When Sc3AlIn2N6 in Cm is calculated with DFT (PBEsol), the ScInN$_2$–ScAlN$_2$ mixing energy (Cm endmembers as reference) is 32.80 meV/atom.